Task: estimate the GW (G₀W₀@r2SCAN) result for YCuS2 [P212121].
Answer: Z factor at the valence band edge 0.71 and QP renormalization factor Z_CBM 0.79

Task: estimate the r2SCAN meta-GGA result for Hf3CoGe3 [C2/m].
Answer: theoretical E_gap with SO coupling 0.00 eV

Task: estimate the r2SCAN+U result for Na2Mn(CO3)(SO4) [P21/m].
Answer: volume per atom 13 A^3/atom

Task: estimate the r2SCAN meta-GGA result for MgHfN2 [R-3m].
Answer: Hf 5d electron count per atom (filled states) 2.1, normalized first moment of the occupied Hf 5d projected density of states about the VBM -3.37 eV, N 2p electron count per atom (filled states) 4.5 and normalized first moment of the occupied N 2p projected density of states about the VBM -2.55 eV

Q: What does r2SCAN meta-GGA give for Ca2Ni4InSi3 [P-4m2]?
A: The Ni 3d electron count per atom (filled states) is 8.9, the occupied Ni 3d band center relative to the Fermi level is -2.10 eV, the In 5s electron count per atom (filled states) is 1.3, the occupied In 5s band center relative to the Fermi level is -6.20 eV, the In 5p electron count per atom (filled states) is 2.4 and the occupied In 5p band center relative to the Fermi level is -3.57 eV.

Task: estimate the r2SCAN+rVV10 result for GdPoI [Pmmn].
Answer: electron effective mass 1.40 mₑ

Q: What does r2SCAN+rVV10 give for C14H14N2NiO5S2 [P-1]?
A: The C44 is 13.0 GPa, the C55 is 6.4 GPa, the C66 is 8.0 GPa, the C14 is 0.8 GPa, the C15 is 3.8 GPa and the C16 is 3.7 GPa.

Task: estimate the r2SCAN meta-GGA result for Sc5CuAu4 [P4/mmm].
Answer: plasma frequency 5.15 eV, RMS Fermi velocity 5.73 ×10⁵ m/s, ρ0λ product 11.0 ×10⁻¹⁶ Ω m², minimum plasma energy ħω_p 4.23 eV, maximum plasma frequency 5.55 eV and product of bulk resistivity and mean free path (ρ0λ) along the optimal axis 9.55 ×10⁻¹⁶ Ω m²